DFT results

[PBEsol] ordered Ba0.5Sr0.5TiO3 in P4/mmm, -0.8% strain applied along the [110] axis: total energy per atom referenced to zero strain = 0.761 meV atom⁻¹, uniaxial normal stress (compression negative) = -2.392 GPa